Simulation summary

Within HSE06 on r²SCAN+rVV10 geometries, an antiparallel bilayer of MgBr2 on HfSe2 in AbC AcB stacking (sites lettered from the bottom, anions in capitals, strained to a common lattice) (remark: not checked against measurements) is found to have a theoretical band gap E_g of 1.4 eV.
Within r²SCAN + transition-state theory with a kT/h prefactor, a Ge dangling bond (backed by two Ge and one Si) near the interface of SiO2 on relaxed Si0.25Ge0.75(001) (0.5 Å into the Si0.25Ge0.75 from interface 2, total charge 0, reaction: Ge• + HF → Ge-F + H) (remark: one path at one site in one model; the released atom ends up bonded, not free; not checked against measurements) is found to have a decadic logarithm of the forward rate constant in 1/s, corrected for zero-point energy, at 125 °C of -1.5, a decadic logarithm of the forward rate constant in 1/s, corrected for zero-point energy, at 400 °C of 4.6, a log10 k_r (s⁻¹, ZPE-corrected, T = 125 °C) of -4.9 and a log10 k_r (s⁻¹, ZPE-corrected, T = 400 °C) of 2.6.
The ligand transfer F* + SiCl4 → Cl* + SiFCl3, which hands Cl to a top Ga atom (originally bonded to 3 F and 2 O) on fluorinated (010)-oriented beta-phase Ga2O3, fluorine areal density 11.6×10¹⁴ cm⁻² (1.37 nm² surface cell) was studied in RPBE//r²SCAN+rVV10 (remark: not checked against measurements; the surface is metastable, as it has a lower form), where its energy of the deepest well located, relative to the separated reactants equals -0.29 eV.
Au on Si's site next to interstitial Li in diamond cubic Si (space group Fd-3m) (charge -2, atom: Li with 1 Au at 2.40 Å and 9 Si at 2.48 to 2.76 Å, part of the defect) was studied in r²SCAN ΔSCF (remark: such values missed their lab check, which had only other elements; one k-point can split like atoms by about 0.3 eV), where its Li 1s XPS chemical shift vs. interstitial Li (q = +1) equals -1.81 eV, its Li 1s initial-state CLS vs. Li_i (q = +1) equals -1.74 eV and its final-state relaxation contribution to the Li 1s BE shift (reference: Li interstitial at charge +1) equals -0.07 eV.
Within r²SCAN+rVV10 on rescaled rev-vdW-DF2 geometries, a layer of atomic H on the (10-11) facet of Ru (10.6 × 10¹⁴ H atoms/cm²) (remark: the same calculation in rev-vdW-DF2 missed its lab check on pure metals) is found to have a mean E_ads(H) per atom, ref. ½ H2(g), exothermic < 0 of -0.70 eV.
an O atom in an interstitial position near the boundary between orthorhombic Hf0.5Zr0.5O2(100) and amorphous SiO2 (0.1 Å into the orthorhombic Hf0.5Zr0.5O2 from interface 1, bonded to 2 Hf + 1 Zr at charge +1, bonded to 1 Hf + 1 Si + 1 Zr at charge -2) was studied in hybrid DFT (HSE06) (remark: one site in one model; a metastable level; the defect moves or rebonds away from this site; this method missed its lab check), where its E_t − E_V (0/-1, o-Hf0.5Zr0.5O2) equals 2.71 eV, its ε(0/-1) below the CBM of orthorhombic Hf0.5Zr0.5O2 equals 2.85 eV, its (0/-1) charge transition level above the VBM of amorphous SiO2 equals 3.31 eV, its energy from the 0/-1 transition level up to the amorphous SiO2 CBM equals 4.17 eV, its E_t − E_V (-1/-2, o-Hf0.5Zr0.5O2) equals 1.53 eV and its ε(-1/-2) below the CBM of orthorhombic Hf0.5Zr0.5O2 equals 4.04 eV.
Within hybrid DFT (HSE06), the C–F complex (CO–FO) in bixbyite indium oxide (space group Ia-3) (charge 0, spin 1/2, about C1 symmetry, nucleus: F with 2 In at 2.16 to 2.19 Å, part of the defect, 3.0 Å from the atom with the most spin) (remark: this charge is never the stable one) is found to have a spin density integrated over the atom's Voronoi cell of 0.005 electrons and an integrated p spin density inside the atomic PAW sphere of 0.003 electrons.
hydrogen outdiffusion at the palladium (111) surface (subsurface (up to 2.15 Å deep) → surface, most stable site of each, for the weakest-bound H at 10.1 atoms/nm² (6/cell), others still adsorbed) was studied in BEEF-vdW on rescaled rev-vdW-DF2 geometries (remark: not checked against measurements), where its overall classical barrier height (ZPE excluded) equals 0.03 eV.